With PBEsol on HSE06 geometries, we obtain for B on Ga's site next to interstitial F in wurtzite GaN (space group P63mc) (charge 0, spin 1/2, about Cs symmetry, nucleus: Ga with 4 N at 1.90 to 1.96 Å, 4.41 Å from the atom with the most spin, mean of 2 alike) a quadrupole coupling eQVzz/h of ⁶⁹Ga of 6.65 MHz and a net spin on the atom (in its Voronoi cell) of 0.007 electrons.
Calculations on rhenium substituting for gallium in β-gallia (space group C2/m) (charge +2, spin 1, on the Ga site with 6 O at a mean 2.00 Å, about C1 symmetry, nucleus: Ga with 4 O at 1.81 to 1.92 Å, 3.41 Å from the atom with the most spin) with DD-PBE0 on HSE06 geometries yield a quadrupole coupling eQVzz/h of ⁶⁹Ga of 33.0 MHz and a net spin on the atom (in its Voronoi cell) of 0.007 electrons.